- low-density amorphous structure of InGaZnO4 at 4.75 grams per cubic centimetre, O atom (neighbours Zn at 1.92 Å (which has 4 O), In at 2.12 Å (4 O), In at 2.31 Å (4 O), In at 2.32 Å (6 O); 3.49 Å from the defect) at an O vacancy holding one H (charge 0; as H on metal; the missing O was bonded to 3 In; nearest metals In at 2.3 Å, In at 2.3 Å, In at 3.0 Å, Zn at 3.2 Å and Ga at 3.2 Å): HSE06 on r²SCAN geometries (remark: a learned potential made the glass; this form is never the stable one in HSE06) net s spin on the atom (in its PAW sphere) 0.013 electrons, net p spin on the atom (in its PAW sphere) 0.084 electrons
- amorphous InGaZnO_x (In/Ga/Zn molar ratio 1/2/1), Zn atom (neighbours O at 2.05, 2.05, 2.06 and 2.37 Å; H at 1.68 Å; nearest metal Ga at 2.92 Å; 1.68 Å from the defect) at an O vacancy holding one H (charge 0; as H on metal; the missing O was bonded to 1 In, 1 Ga and 1 Zn; nearest metals Ga at 1.8 Å, Zn at 2.2 Å, In at 2.5 Å, Zn at 3.2 Å and Ga at 3.2 Å): r2SCAN meta-GGA (remark: a learned potential made the glass; this form is never the stable one in HSE06) net s spin on the atom (in its PAW sphere) 0.010 electrons, net p spin on the atom (in its PAW sphere) 0.008 electrons, net d spin on the atom (in its PAW sphere) 0.002 electrons
- amorphous In-Ga-Zn oxide (In:Ga:Zn = 5:1:6), In atom (neighbours O at 2.06, 2.10, 2.16, 2.23 and 2.37 Å; nearest metal Zn at 3.14 Å; 4.61 Å from the defect) at an O vacancy (charge +1; the missing O was bonded to 2 In and 2 Zn; nearest metals Zn at 2.1 Å, In at 2.1 Å, Zn at 2.2 Å, In at 2.3 Å and Ga at 3.7 Å): HSE06 on r²SCAN geometries (remark: a learned potential made the glass; the structure isn't a minimum in HSE06; it may ionize in a larger cell; this form is never the stable one in HSE06) net s spin on the atom (in its PAW sphere) 0.005 electrons, net p spin on the atom (in its PAW sphere) 0.002 electrons, net d spin on the atom (in its PAW sphere) 0.000 electrons
- non-crystalline Ga-Zn oxide of metal composition Ga:Zn = 1:5, Zn atom (neighbours O at 1.87 and 1.99 Å; nearest metal Zn at 2.98 Å; 3.3 Å from the defect) with the most spin in its sphere at an O vacancy holding one H (charge 0; as H on metal; the missing O was bonded to 2 Ga and 1 Zn; nearest metals Ga at 1.7 Å, Zn at 2.0 Å, Ga at 2.9 Å, Zn at 3.0 Å and Zn at 3.3 Å): HSE06 on r²SCAN geometries (remark: a learned potential made the glass; it may ionize in a larger cell; this form is never the stable one in HSE06) net s spin on the atom (in its PAW sphere) 0.148 electrons, net p spin on the atom (in its PAW sphere) 0.061 electrons, net d spin on the atom (in its PAW sphere) -0.001 electrons
- amorphous In-Ga-Zn oxide (In:Ga:Zn = 1:1:2), H atom (neighbours Zn at 1.69 Å (which has 3 O), Zn at 1.75 Å (4 O); nearest O at 2.57 and 2.82 Å) at an O vacancy with one H 4.7 Å away (charge 0; as H on metal; the missing O was bonded to 1 In and 2 Zn; the metals nearest to the vacant site are In at 1.6 Å, Zn at 2.2 Å, Zn at 2.4 Å, Zn at 3.1 Å and Ga at 3.4 Å): HSE06 on r²SCAN geometries (remark: a learned potential made the glass; it may ionize in a larger cell; this form is never the stable one in HSE06) net s spin on the atom (in its PAW sphere) 0.003 electrons
- amorphous In-Ga oxide (In:Ga = 1:2), In atom (neighbours O at 2.09, 2.10, 2.15, 2.16, 2.26 and 2.39 Å; nearest metal In at 3.06 Å; 4.87 Å from the defect) at an O vacancy with one H 2.4 Å away (charge 0; as H on metal; the missing O was bonded to 2 In and 1 Ga; the metals nearest to the vacant site are Ga at 1.7 Å, In at 2.0 Å, In at 2.6 Å, In at 3.1 Å and Ga at 3.5 Å): r2SCAN meta-GGA (remark: a learned potential made the glass; this form is never the stable one in HSE06) net s spin on the atom (in its PAW sphere) 0.005 electrons, net p spin on the atom (in its PAW sphere) 0.002 electrons, net d spin on the atom (in its PAW sphere) 0.000 electrons
- non-crystalline Ga-Zn oxide of metal composition Ga:Zn = 5:1, O atom (neighbours Ga at 1.81 Å (which has 4 O), Ga at 1.85 Å (5 O), Zn at 1.95 Å (4 O); 3.09 Å from the defect) at an O vacancy holding one H (charge 0; as H on metal; the missing O was bonded to 2 Ga and 2 Zn; nearest metals Zn at 1.8 Å, Ga at 1.9 Å, Ga at 2.0 Å, Zn at 2.2 Å and Ga at 3.3 Å): r2SCAN meta-GGA (remark: a learned potential made the glass; it may ionize in a larger cell; this form is never the stable one in HSE06) net s spin on the atom (in its PAW sphere) 0.007 electrons, net p spin on the atom (in its PAW sphere) 0.051 electrons
- non-crystalline Ga-Zn oxide of metal composition Ga:Zn = 2:1, Ga atom (neighbours O at 1.88, 1.92, 1.99 and 2.00 Å; nearest metal Ga at 2.91 Å; 1.65 Å from the defect) with the most spin in its sphere at an O vacancy (charge +1; the missing O was bonded to 2 Ga and 1 Zn; nearest metals Ga at 1.6 Å, Zn at 1.8 Å, Ga at 3.1 Å, Zn at 3.3 Å and Ga at 3.5 Å): HSE06 on r²SCAN geometries (remark: a learned potential made the glass; this form is never the stable one in HSE06) net s spin on the atom (in its PAW sphere) 0.120 electrons, net p spin on the atom (in its PAW sphere) 0.085 electrons, net d spin on the atom (in its PAW sphere) 0.009 electrons